First-principles data

Calculations on orthorhombic Cr3BO6 (Pnma) (at 300 K) with r²SCAN+U yield a lattice thermal conductivity (a) of 34 W/(m K), a lattice thermal conductivity (b) of 35 W/(m K) and a lattice thermal conductivity (c) of 35 W/(m K).